Simulation summary

[r2SCAN meta-GGA] monoclinic In7P6As (space group C2): unit-cell edge length a = 13.27 angstrom, unit-cell parameter b = 5.935 angstrom, unit-cell edge length c = 9.384 angstrom
[rVV10] monoclinic ZrSn3S7Se (space group Pm): cell volume per atom = 24.0 Å^3/atom
[DFT (PBEsol)] trigonal GaAl2N2P (space group P3m1), (11-20) slab, 10.0 Å thick film: E_surf = 0.72 J/m²
[r²SCAN+rVV10] tetragonal Ta8Co (space group I4/mmm), (110) slab, 6.8 Å thick film: theoretical energy band gap = 0.00 eV
[HSE06 hybrid DFT] cubic Y4Bi3 (space group I-43d), neutral yttrium self-interstitial, yttrium-rich, 28 atoms/cell (remark: doubtful: it includes the strain energy of another functional's geometry): formation energy = 3.34 eV
[DFT (PBEsol)] Fe2C, film with its surfaces parallel to the (010) planes, around 10 angstroms thick, outermost iron swapped out for chromium (remark: doubtful: differences from other cells or methods may come from unequal k-meshes, smearings or other settings): maximum site-projected spin moment = 2.385 μB
[vdW-DF3-opt2] monoclinic Hf2Ti6C5 (space group Cm), hafnium-site tantalum (4-fold site), 1/4 substitution (remark: doubtful: it includes the strain energy of another functional's geometry): ΔE_sub = -0.07 eV
[r2SCAN meta-GGA] monoclinic FeRuPd6Ni4 (space group C2/m): net magnetic moment μ = 0.90 Bohr magnetons per atom
[HSE06 hybrid DFT] TiAl3 (space group I4/mmm), Mg substituting for Ti (site 1 of 2), 12.5% Mg: electronic density of states near the Fermi level (within about 0.4 eV) = 0.292 states/eV per atom
[r2SCAN meta-GGA] cubic ScCu5 (space group F-43m): cell volume per atom = 13.2 Å^3/atom
[r2SCAN meta-GGA] monoclinic Y6N5F (space group C2/m), (010) slab, 10.3 Å thick film: electronic density of states near the Fermi level (within about 0.2 eV) = 0.200 states/eV per atom
[r2SCAN meta-GGA] hexagonal Pd6AlSn2 (space group P-62m), (10-10) slab, 6.1 Å thick film: electronic density of states near the Fermi level (within about 0.2 eV) = 0.325 states/eV per atom
[PET-OMat-S (machine-learned potential)] monoclinic AuAg4In (space group C2/m): incompressibility = 89 GPa
[r2SCAN meta-GGA] La3CuSnSe7 (space group P63): unit-cell edge length a = 10.77 angstrom, unit-cell edge length c = 6.375 angstrom; vs expt.: a = 10.721, c = 6.277 Å (hexagonal)
[r²SCAN+D3(BJ)-ATM] tetragonal Ag5Al (space group P4/mmm): electronic density of states near the Fermi level (within about 0.4 eV) = 0.267 states/eV per atom
[r2SCAN meta-GGA] orthorhombic CuBiS2 (space group Fdd2), (100) slab, 7.6 Å thick film: IP = 4.34 eV